First-principles data

When polar orthorhombic (Pca21) ZrO2 with Sc on 6.25% of the cation sites and compensating vacancies on 1.56% of the O sites ((111) film at 0% biaxial strain, one quasi-random Zr30Sc2O63 cell, uniform polarization reversal through the tetragonal structure) is calculated with PBEsol (remark: the same calculation in r2SCAN+rVV10 missed its lab check; real films switch at far lower fields), the theoretical intrinsic coercivity from the steepest slope of the polarization-reversal path, forward is 8.6 MV/cm and the homogeneous-switching coercive field from the path's steepest slope, backward is 7.8 MV/cm. When the formation of CH2CC* and CH* from CH2C(C)CH* on ruthenium (0001) precovered with CN at an areal density of 3.9 × 10¹⁴ cm⁻² (1.02 nm² cell) is calculated with rev-vdW-DF2 (remark: this method missed its lab check on clean surfaces' barriers; the layer rearranges into a higher form than its reference, and a lower one may exist), the reverse barrier height, E_b,rev, from products at infinite separation on the surface is 1.07 eV. When an O atom (bonded to 2 In and 2 Ga at 1.85 to 2.60 Å) in amorphous In-Ga oxide (In:Ga = 3:1) (defect-free, quenched sample 4) is calculated with HSE06 on r²SCAN geometries (remark: such values missed their lab check; a learned potential made the glass), the ¹⁷O C_Q is 2.92 MHz. We ran PBE0-D3(BJ)//ωB97X-D3(BJ) on the gas-phase dissociative ionization e⁻ + TiCl2(OH)2 → TiCl2(OH)⁺ + OH + 2 e⁻ (remark: not checked against measurements) and found that its thermochemical threshold at 0 K is 12.76 eV. We ran B3LYP-D4/C-PCM on the TS3 structure on the Si–Ge cleavage pathway of Si(GeH3)(OH)2-GeH3 (a molecular model of SiGe) reacting with NH3 in water (3 further explicit waters, etchant at 1 mol/L, associative path; at this point: H transfer) and found that its d(Si–Ge) for the bond to the leaving group is 4.123 angstrom and its magnitude of the imaginary wavenumber is 1189 cm-1. We ran r²SCAN-D4/SMD//B3LYP-D4 on the aqueous cleavage of the Si-O bond of Si(OH)-O at a corner of the cube Si8O12, whose other corners bear H (a cluster model of SiO2) by OH⁻ (3 further explicit waters, etchant at 1 mol/L, associative path) (remark: this method missed its lab check) and found that its G_rel of the reactant complex (RC) at 25 °C, with the infinitely separated reactants set to zero is -23.2 kJ mol⁻¹, its activation free energy ΔG‡ from the isolated reactants to TS1 at 25 °C (H transfer with formation of the Si-O bond) is 44.5 kJ mol⁻¹, its Gibbs free energy change for forming the intermediate adduct from the separated reactants at 25 °C is 7.3 kJ mol⁻¹, its G(TS2) − G(separated reactants) for the Si–O bond-breaking step at 25 °C is 28.3 kJ mol⁻¹ and its product-complex free energy at 25 °C, referenced to the free reactants is -33.6 kJ mol⁻¹. We ran DD-PBE0 on F-doped amorphous In-Zn-O (one F_O, In:Zn = 2:1) (at an O site originally bonded to In at 2.05 Å, In at 2.10 Å, In at 2.20 Å, In at 2.34 Å) (remark: a learned potential made the glass; not checked against measurements; one site in one model) and found that its ΔE for filling V_O with ½F2 (q = 0 → +1, E_F = E_CBM, negative if favorable) is -4.86 eV and its ΔE for filling V_O with ½F2 (q = +2 → +1, E_F = E_CBM, negative if favorable) is -3.73 eV. When the elementary step Al(CH3CH(CH2)CH3)3Br* + TiBr3* → Al(CH3CH(CH2)CH3)2Br* + Ti(CH3CH(CH2)CH3)Br3* on the Al termination of Al3Ti(110) is calculated with r²SCAN+rVV10//rev-vdW-DF2 (remark: this method puts whole depositions too far uphill; may include the slab's own magnetism; the program warned about an electronic state), the reaction energy relative to isolated adsorbed species, without coadsorbate interactions is -0.46 eV. When one Pd atom on free-standing graphene with a four-atom hole (one C and its three neighbours) whose 6 rim atoms each carry one H (where it lands) is calculated with r²SCAN+rVV10, the Bader charge of Pd is 0.23 e, the Hirshfeld moment on Pd is 0.00 Bohr magnetons, the total magnetization is 0 Bohr magnetons and the shortest palladium–carbon distance is 2.05 angstrom. When adsorbed CO on the (0001) surface of cobalt (0.85 nm² cell) is calculated with rev-vdW-DF2, the eΦ at an adsorbate coverage of 9.4 per nm² is 7.07 eV, the q_Bader per adsorbate (average, 9.4 nm⁻²) is -0.37 e, the eΦ at an adsorbate coverage of 10.6 per nm² is 7.05 eV, the q_Bader per adsorbate (average, 10.6 nm⁻²) is -0.33 e, the eΦ at an adsorbate coverage of 11.8 per nm² is 7.13 eV and the q_Bader per adsorbate (average, 11.8 nm⁻²) is -0.30 e. We ran scalar-relativistic MP2 on an isolated system of one neutral magnesium atom and one neutral rhenium atom (lowest electronic state found, relative to the separate atoms) (remark: not checked against measurements; lacks spin-orbit coupling, which matters here) and found that its V(r = 1.6 Å) is 10.60 eV, its V(r = 1.8 Å) is 5.732 eV, its V(r = 2 Å) is 2.940 eV and its V(r = 2.2 Å) is 1.472 eV. We ran r2SCAN on a Zn monovacancy (V_Zn) in wurtzite zinc oxide [No. 186] (net spin 3 μB at charge +1 and 2 μB at charge 0) (remark: one charge would lose its carrier to a band; depends on the cell's size; such barriers missed their lab check, and real ones can be far lower) and found that its Marcus electron-capture barrier, q = +1 is 1.64 eV, its height of the crossing point above the initial-state minimum in the configuration coordinate diagram, hole capture at q = 0 is 0.18 eV and its hole capture barrier from Marcus theory (initial charge state 0) is 0.18 eV. We ran rev-vdW-DF2 on Br in place of one W atom 2.2 Å below the W(110) surface (remark: this method missed its lab check on pure metals) and found that its E_sub (Br from HBr(g) − ½H2(g), W to W(s)) is 4.71 eV and its segregation energy ΔE_seg referenced to a like site 4.4 Å beneath the surface (negative values favour this site) is 0.01 eV. We ran r²SCAN+rVV10 on the band of the bend of SiH bonded to three Si (6 modes per cell) at the reacting site after the step Si-H* + MoO2Cl2 → Si-MoO2Cl* + HCl on Si(111):H with one H on every atop site (1.2 nm² cell) (remark: the product may have lower forms) and found that its intensity-weighted centroid of the harmonic frequencies is 627 cm-1 and its ω_harm (D in place of H) is 467 cm-1. When a native Ru interstitial (Ru_i) in cubic ruthenium aluminide [No. 221] is calculated with RPBE + transition-state theory with r²SCAN vibrations (remark: the same calculation in r2SCAN missed its lab check on diffusion in compounds; the barrier is too low for transition-state theory; uses lower magnetic states in which it wasn't relaxed), the log10(D_defect / cm² s⁻¹) at 300 °C is -3.6. We ran rev-vdW-DF2//PBE0-D3(BJ) on the gas-phase reaction Ir(MeCp)(cod) → IrH(cod) + cyclo[C(CH2)CHCHCHCH] (cod: 1,5-cyclooctadiene) (remark: not checked against measurements) and found that its enthalpy change for the reaction at 298 K is 326.5 kJ mol⁻¹.